According to PBEsol, for the best-conducting or the mean polarisation, Ca2 Mg1 Tl3 [P-3m1, trigonal] (wavelength: 555, thickness: 10) has an energy ħω_pl of the lowest plasma resonance (highest-conductivity or mean polarisation) of 10.27 eV.

According to r2SCAN, for the best-conducting or the mean polarisation, C54 TiGe2 [Fddd, orthorhombic] (remark: above a zero of ε1 at 1.10 eV that is too damped to count) has an energy ħω_pl of the lowest plasma resonance (highest-conductivity or mean polarisation) of 18.36 eV.

According to r2SCAN+rVV10, for the best-conducting or the mean polarisation, Bi1 Sn1 Te1 [P4/nmm, tetragonal] has an energy ħω_pl of the lowest plasma resonance (highest-conductivity or mean polarisation) of 5.43 eV.

According to r2SCAN, for the best-conducting or the mean polarisation, cubic perovskite SrIrO3 [Pm-3m, cubic] has an energy ħω_pl of the lowest plasma resonance (highest-conductivity or mean polarisation) of 1.56 eV.

According to r2SCAN, for the best-conducting or the mean polarisation, Li2AuSb [F-43m] has an energy ħω_pl of the lowest plasma resonance (highest-conductivity or mean polarisation) of 13.14 eV.

At the r2SCAN, for the best-conducting or the mean polarisation level, In7 Pt2 Y1 [I4/mmm, tetragonal] shows an energy ħω_pl of the lowest plasma resonance (highest-conductivity or mean polarisation) of 12.36 eV.

At the PBEsol, for the best-conducting or the mean polarisation level, Au3 Cs4 Pt1 [C2/m, monoclinic] (wavelength: 1064, thickness: 10) shows an energy ħω_pl of the lowest plasma resonance (highest-conductivity or mean polarisation) of 5.65 eV.

According to r2SCAN+rVV10, for the best-conducting or the mean polarisation, Ca1 Ga1 N1 [P4/nmm, tetragonal] (remark: above a zero of ε1 at 2.26 eV that is too damped to count) has an energy ħω_pl of the lowest plasma resonance (highest-conductivity or mean polarisation) of 12.69 eV.

According to r2SCAN, for the best-conducting or the mean polarisation, Cu2 Si2 Th1 [I4/mmm, tetragonal] (remark: above a zero of ε1 at 0.95 eV that is too damped to count) has an energy ħω_pl of the lowest plasma resonance (highest-conductivity or mean polarisation) of 15.92 eV.

At the r2SCAN, for the best-conducting or the mean polarisation level, Cu15Si4-type Li15Ge4 (remark: above a zero of ε1 at 0.50 eV that is too damped to count) shows an energy ħω_pl of the lowest plasma resonance (highest-conductivity or mean polarisation) of 12.21 eV.

According to r2SCAN, for the best-conducting or the mean polarisation, Y3NiC4 [Immm] has an energy ħω_pl of the lowest plasma resonance (highest-conductivity or mean polarisation) of 16.26 eV.

According to r2SCAN, for the best-conducting or the mean polarisation, Cd1 Mg1 Pd1 [Pnma, orthorhombic] has an energy ħω_pl of the lowest plasma resonance (highest-conductivity or mean polarisation) of 8.73 eV.

At the r2SCAN, for the best-conducting or the mean polarisation level, ThCTe [C2/m] shows an energy ħω_pl of the lowest plasma resonance (highest-conductivity or mean polarisation) of 15.90 eV.

According to PBEsol, for the best-conducting or the mean polarisation, Ca1 Cd1 Tl4 [Cmmm, orthorhombic] (wavelength: 300, thickness: 10) has an energy ħω_pl of the lowest plasma resonance (highest-conductivity or mean polarisation) of 9.47 eV.

According to r2SCAN+rVV10, for the best-conducting or the mean polarisation, Cl2 Co1 Se2 [P2/m, monoclinic] has an energy ħω_pl of the lowest plasma resonance (highest-conductivity or mean polarisation) of 22.11 eV.

According to r2SCAN, for the best-conducting or the mean polarisation, Hf1 Sn2 [P6222, hexagonal] (wavelength: 633, thickness: 10) has an energy ħω_pl of the lowest plasma resonance (highest-conductivity or mean polarisation) of 14.94 eV.

According to r2SCAN+rVV10, for the best-conducting or the mean polarisation, F2 Li3 Mg1 [R-3m, rhombohedral] has an energy ħω_pl of the lowest plasma resonance (highest-conductivity or mean polarisation) of 5.69 eV.

According to PBEsol, for the best-conducting or the mean polarisation, Ca2 Mg17 [R-3m, rhombohedral] (wavelength: 350, thickness: 10) has an energy ħω_pl of the lowest plasma resonance (highest-conductivity or mean polarisation) of 10.21 eV.

At the r2SCAN+rVV10, for the best-conducting or the mean polarisation level, Cu1 Ir1 Mg1 Sn1 [F-43m, cubic] shows an energy ħω_pl of the lowest plasma resonance (highest-conductivity or mean polarisation) of 17.86 eV.

At the PBEsol, for the best-conducting or the mean polarisation level, Hf2SnC MAX phase [P63/mmc] (wavelength: 800, thickness: 10) (remark: above a zero of ε1 at 1.56 eV that is too damped to count) shows an energy ħω_pl of the lowest plasma resonance (highest-conductivity or mean polarisation) of 18.32 eV.

At the r2SCAN+rVV10, for the best-conducting or the mean polarisation level, Ac2 Sr1 Te3 [Immm, orthorhombic] shows an energy ħω_pl of the lowest plasma resonance (highest-conductivity or mean polarisation) of 1.80 eV.

According to r2SCAN+rVV10, for the best-conducting or the mean polarisation, Ca1 Te3 [Im-3m, cubic] has an energy ħω_pl of the lowest plasma resonance (highest-conductivity or mean polarisation) of 3.14 eV.

According to r2SCAN, for the best-conducting or the mean polarisation, Ba1 Nb2 O6 Sr1 [Fm-3m, cubic] has an energy ħω_pl of the lowest plasma resonance (highest-conductivity or mean polarisation) of 2.18 eV.

At the PBEsol, for the best-conducting or the mean polarisation level, Au2Zn2Sb [I4/mmm] (wavelength: 633, thickness: 10) shows an energy ħω_pl of the lowest plasma resonance (highest-conductivity or mean polarisation) of 12.02 eV.